Computed values

At the DFT (PBEsol) level, the band of the bend of CH bonded to two C and Hf (the 5th highest in wavenumber of 6 such; 6 modes per cell) at the reacting site after the step Si-H* + Hf(MeCp)2Me(OMe) → Si-Hf(MeCp)2(OMe)* + CH4 on H/Si(100)-(2×1) at 1 ML coverage (one H on each dimerized Si) (1.2 nm² cell) (remark: not checked against measurements; the product may have lower forms) shows a surface-normal component of the infrared intensity per cell of 3.7 km/mol.
At the DFT (PBEsol) level, the band of the antisymmetric deformation of CH3 bonded to Ru and Si (mixed with the antisymmetric deformation of CH3 bonded to Si; the higher in wavenumber of 2 such; 2 modes per cell) at the reacting site after the step SiHMe3 → SiMe3* + H* on Ru(0001) with no preadsorbed species (1.0 nm² cell) (remark: not checked against measurements; the product may have lower forms) shows a surface-normal component of the infrared intensity per cell of 0.8 km/mol.
According to DFT (PBEsol), the band of the umbrella of CH3 bonded to N (mixed with the antisymmetric deformation of CH3 bonded to Si; 2 modes per cell) at the reacting site before the step SiMe3* → SiMe2* + Me* (earlier: SiMe3(NMe2) dissociates at its bond to NMe2) on Ir(111) with no preadsorbed species (1.0 nm² cell) (remark: not checked against measurements) has a surface-normal component of the infrared intensity per cell of 6.0 km/mol.
According to DFT (PBEsol), the band of the bend of OH bonded to Si (mixed with the Si-O stretch of OH bonded to Si; the higher in wavenumber of 2 such; one mode per cell) at the reacting site before the step O-HfCl3* + MeNH2 → O-HfCl2(NHMe)* + HCl (earlier: HfCl4 binds at O-H and loses Cl as HCl) on hydroxylated α-cristobalite SiO<sub>2</sub>(101) (single silanols, 4.9 OH/nm²) (1.6 nm² cell) (remark: not checked against measurements; rough, from few k-points) has a total in-plane IR intensity per cell (both components added) of 93 km/mol.
According to DFT (PBEsol), the band of the antisymmetric Mo-Cl stretch of Cl bonded to Mo (one mode per cell) at the reacting site after the step N-MoCl4* + NH3 → N-MoCl3(NH2)* + HCl (earlier: MoCl5 binds at N-H and loses Cl as HCl; one surface proton had also moved) on β-Si<sub>3</sub>N<sub>4</sub>(0001) (NH<sub>2</sub>: 6.0 nm⁻², NH: 6.0 nm⁻²) (1.5 nm² cell) (remark: not checked against measurements; the product may have lower forms; less sure, as it couples to atoms that were held) has a surface-normal component of the infrared intensity per cell of 0.3 km/mol.
At the r2SCAN+rVV10 level, the band of the antisymmetric deformation of CH3 bonded to In and Mo (the higher in wavenumber of 2 such; one mode per cell) at the reacting site after the step InMe3 → InMe2* + Me* on bare Mo(110) (1.1 nm² cell) (remark: not checked against measurements; the product may have lower forms) shows a surface-normal component of the infrared intensity per cell of 4.1 km/mol.
According to DFT (PBEsol), the band of the Al-O stretch of O bonded to two Al and Ru (mixed with the bend of CH bonded to two C and Ru; one mode per cell) at the reacting site after the step O-H* + Ru(EtCp)2 → O-Ru(EtCp)* + EtCpH on surface-hydroxylated α-Al<sub>2</sub>O<sub>3</sub>(0001) with bridge-bonded OH at an areal density of 15.3 nm⁻² (1.4 nm² cell) (remark: not checked against measurements; the product may have lower forms; rough, from few k-points) has a total in-plane IR intensity per cell (both components added) of 200 km/mol.
At the DFT (PBEsol) level, the band of the bend of OH bonded to Si (5 modes per cell) at the reacting site after the step O-H* + MoO2Cl2 → O-MoO2Cl* + HCl on 4H-SiC(0001):OH (1 OH per top Si) (1.0 nm² cell) (remark: not checked against measurements; an idealized termination; the product may have lower forms) shows a surface-normal component of the infrared intensity per cell of 21 km/mol.